First-principles data

At the HSE06 level, PtRuTa2(001) (space group C2/m, No. 12) (14.5 Å film) shows a calculated band gap of 0.00 eV. According to HISS, ordered Ta0.5Nb0.5S2 (space group I4_1md, No. 109) (remark: doubtful: the cells may differ in a second way, such as a distortion that only some of them made, so their differences needn't come from the stated change) has a calculated band gap of 0.41 eV. According to HSE06, Al2GaPAs2(100) (space group Immm, No. 71) (5.4 Å film) has a calculated band gap of 0.00 eV. According to HSE06, the (11-20) surface of BaPd2Ga (space group P63/mmc) (8.8 Å film) has a calculated band gap of 0.00 eV. At the PBEsol level, Au3BaGe (space group P4/nmm, No. 129) shows a calculated band gap of 0.00 eV. At the r2SCAN level, SnLa2Se5(100) (space group Pbam, No. 55) (12.1 Å film) shows a calculated band gap of 0.00 eV. Measurements on bulk SnLa2Se5 (phase not stated) find an optical gap of 1.65 eV. According to HSE06, Li2TlAsI6 (space group R-3) has a calculated band gap of 2.63 eV. At the HSE06 level, a (110)-oriented slab of AlAuTa2 (about 8 Å thick) shows a calculated band gap of 0.00 eV.